First-principles data

Task: estimate the HSEsol result for K2CaMgP2 in Ibam.
Answer: net magnetic moment 0.00 μB per atom